Calculated properties

Formula	Symmetry	Functional	Calculated energy band gap [eV]
Ag2CrCl6	P-1	hybrid DFT (HSE06)	0.09
Zn3BeSe4	I-42m	hybrid DFT (HSE06)	3.04